Simulation summary

MnBi2Te4, freestanding sheet, two monolayers stacked with a 180° twist, tellurium above tellurium
functional: HSE03
magnetic moment per atom: 0.7 Bohr magnetons per atom

tetragonal AlInB2Sb4 in P-4m2, m/n superlattice, m = 1, n = 1
functional: DFT-PBEsol
electronic density of states near the Fermi level (within about 0.4 eV): 0.137 states/eV per atom

BiSbTe3, freestanding sheet, 2L, θ = 0°, Te aligned over a deeper Te atom
functional: PBE+D3(BJ)
remark: doubtful
electron affinity χ: 4.3 eV

trigonal FeZnSb2 in P-3m1
functional: DFT-PBEsol
magnetic moment per atom: 0.3 Bohr magnetons per atom